Calculations on the lutetium-carbon pair (Lu_Hf–C_O) in monoclinic hafnium dioxide (space group P2_1/c) (in its lowest form at each charge) with DD-r2SCAN (remark: its two charges lie on unlike sites or axes; not checked against measurements) yield a (3+/2+) charge transition level above the VBM of 2.97 eV, a pressure coefficient of ε(+3/+2) − EV of -41 meV/GPa and a rate of change with pressure of EC − ET for the (+3/+2) level of 49 meV/GPa.

Calculations on SiF(CH3)2* dissociation into SiFCH3* and CH3* on Pt(111) with optB88-vdW//rev-vdW-DF2 (remark: not checked against measurements) yield a reaction energy relative to isolated adsorbed species, without coadsorbate interactions of -0.47 eV.

Calculations on a Si atom (bonded to 3 N at 1.73 to 1.77 Å and 1 Si at 2.64 Å; 1.3 Å from the defect's centre; 3.3 Å into the amorphous Si3N4 from the interface at the N face (000-1) of Al0.25Ga0.75N) at an N vacancy (charge -1; 4.0 Å into the amorphous Si3N4 from the interface at the N face (000-1) of Al0.25Ga0.75N) in a stack of Si3N4/Al0.25Ga0.75N (polar faces) with HSE06 ΔSCF (remark: atoms' shifts narrowly missed their lab check; one small model of the interface; a bond of the stack has broken; the frozen core made Si's shifts 12% too large in test molecules) yield a ΔBE(Si 2p) vs. the interior mean of defect-free amorphous Si3N4 of -1.61 eV.

With HSE06, we obtain for an O vacancy near the interface of amorphous La2O3 on amorphous SiO2 (3.1 Å into the amorphous La2O3 from interface 1, at a site bonded to 4 La) (remark: one site in one model; the glass itself may hold the carrier; a charge may be bound only by the small cell; this method missed its lab check) a (0/-1) charge transition level above the VBM of amorphous La2O3 of 4.39 eV, a separation between the amorphous La2O3 conduction-band edge and the 0/-1 trap level, EC − Et of 0.33 eV, a (0/-1) charge transition level above the VBM of amorphous SiO2 of 6.50 eV and a separation between the amorphous SiO2 conduction-band edge and the 0/-1 trap level, EC − Et of 0.97 eV.

With r2SCAN on HSE06 geometries, we obtain for Ta on Ga's site in zinc-blende GaP (space group F-43m) (charge 0, spin 1, about Td symmetry, nucleus: Ga with 4 P at 2.35 to 2.37 Å, 3.89 Å from the atom with the most spin, mean of 12 alike) a N↑ − N↓ in the atom's Voronoi cell of 0.024 electrons.

Calculations on erbium on the aluminum site (Er_Al) in luzonite-type Ga0.75Al0.25As (an ordered alloy, with the pure elements as reservoirs) with r2SCAN with HSE06 band edges (remark: the guest's 4f shell is frozen; not checked against measurements) yield a formation energy with the Fermi level at midgap of -0.05 eV and a stable charge state q at midgap EF of 0.00 e.

Calculations on N on O's site next to Ti on Mg's site in MgO (space group Fm-3m) (in its lowest form at each charge) with HSE06 (remark: the supercell may bias an open shell's anisotropy; not checked against measurements) yield a (+1/0) charge transition level above the VBM at -1.5% hydrostatic volume change of 4.083 eV, a (+1/0) charge transition level above the VBM at +1.5% hydrostatic volume change of 4.039 eV, an Ev-referenced +1/0 charge-state transition energy at -2% biaxial strain in the (001) plane, most favourable orientation of 4.041 eV, an Ev-referenced +1/0 charge-state transition energy at +2% biaxial strain in the (001) plane, most favourable orientation of 3.962 eV, a (+1/0) charge transition level above the VBM at -1% strain under uniaxial stress along [110], most favorable defect orientation of 4.033 eV and a (+1/0) charge transition level above the VBM at +1% strain under uniaxial stress along [110], most favorable defect orientation of 3.995 eV.

Calculations on intralayer interstitial Pt in free-standing monolayer MoTe2 (2H phase) with rev-vdW-DF2 yield a most stable charge state for EF at midgap of 0.00 e.

With G0W0 from r2SCAN + r2SCAN+rVV10 relaxation energies, we obtain for iridium on the cadmium site (Ir_Cd) in cadmium telluride (remark: spin-orbit coupling matters here, and is left out; less sure for a partly filled d or f shell; a charge may not be stable; a doubtful quasiparticle; not converged with the cell's size; not checked against measurements) a (2+/+) charge transition level above the VBM of 0.40 eV.

With ωB97M-V/C-PCM//B3LYP-D4, we obtain for the aqueous Si(OH)3-OSi(OH)2F + H3PO4 reaction (Si–O cleavage, SiO2 cluster model) (3 further explicit waters, etchant at 1 mol/L, associative path) (remark: this method missed its lab check; in ωB97M-V/SMD it lies below a neighboring minimum, so is no barrier from that side) a relative Gibbs energy of TS2 (hydrogen transfer, 25 °C, separated reactants as zero) of 49.6 kJ mol⁻¹.

Calculations on an O atom (bonded to 3 Ga; 2.45 Å from the defect) at an O vacancy holding one H (charge +1; as H on metal; the missing O was bonded to 3 Ga; nearest metals Ga at 2.0 Å, Ga at 2.0 Å, Ga at 2.2 Å, Ga at 3.1 Å and Ga at 3.3 Å) in am-Ga2O3 with HSE06 on r2SCAN geometries (remark: such values missed their lab check; a learned potential made the glass) yield a C_Q (e²qQ/h) of ¹⁷O of 6.23 MHz.

Calculations on phosphorus on the indium site (P_In) in indium gallium zinc oxide (space group R3m) (ordered model, charge +2, no free-carrier scattering, 1e20 defects/cm³) with PBEsol (partly with r2SCAN force constants) + T-matrix and Boltzmann transport (remark: the same calculation in r2SCAN missed its lab check on dopants that give free carriers; the defect's scattering is probably a little low; the real, disordered material conducts heat much less well) yield a lattice thermal conductivity along the c axis at 300 K of 14.0 W m-1 K-1.

With PBEsol, we obtain for Gd-substituted polar orthorhombic HfO2 with Gd on 6.25% of cation sites and 1.56% of the O sites vacant to compensate it (clamped to the polar phase's (111) plane at +1% biaxial strain, in its own lowest orientation, one quasi-random Hf30Gd2O63 cell) (remark: not checked against measurements; 4f levels left out) a calculated band-gap energy (counting any defect levels) of 3.43 eV.

With ωB97M-V/SMD//B3LYP-D4, we obtain for the transition state for aqueous cleavage of the W-O bond in the WO2(OH)-OWO2OH cluster model of WO3 by OH⁻ (3 further explicit waters, etchant at 1 mol/L, hydrolysis; at this point: W-O breaks) (remark: the vibrations don't confirm a saddle) a W-O Wiberg bond order (bond to the leaving group) of 0.09 and a q_IAO(leaving O) of -0.74 e.

With RPBE//rev-vdW-DF2, we obtain for the splitting of surface-bound CH3CH2OH into surface-bound CH2CH2OH and H on the rhodium (111) surface already carrying 1.9 ethylcyclopentadienyl ligands per square nanometer (1.57 nm² cell) (remark: any barrier to entering the layer is left out) a transition-state energy relative to the gas-phase reactant of 0.92 eV.

Calculations on a vacancy of As in cubic BAs (space group F-43m) (net spin 1 μB at charge 0 and 0 μB at charge -1) with DD-r2SCAN (remark: the same atoms are lower as another defect; the spin is unsure; may be a broken-symmetry spin state; such values missed their lab check) yield a vertical optical emission energy, conduction band to defect, charge 0 before capture of 0.87 eV, a vertical photoionization energy for electron emission from charge state -1 of 0.99 eV, a vertical optical emission energy, defect to valence band, charge -1 before capture of 0.89 eV and a vertical excitation energy from the VBM to the defect level, initial charge state 0 of 1.01 eV.